First-principles data

At the r²SCAN + spin-orbit coupling level, CsCaAsO4 (P2_1/m) shows a magnitude of the valence-band spin splitting of 0.00 meV, a spin-splitting parameter α of the valence band of 0.00 eV Å, a CB spin splitting of 0.00 meV and a spin-splitting strength α in the conduction band of 0.00 eV Å.
At the r²SCAN level, ordered Zr0.1875Ti0.8125 (Amm2) shows a free-carrier plasma frequency of 3.13 eV, a root mean square (RMS) electron velocity on the Fermi surface of 2.81 ×10⁵ m/s, an interconnect figure of merit ρλ of 14.9 ×10⁻¹⁶ Ω m², a smallest principal plasma frequency of 2.96 eV, an ωp,max of 3.28 eV and a product of resistivity and electron mean free path along the most favourable axis of 13.2 ×10⁻¹⁶ Ω m².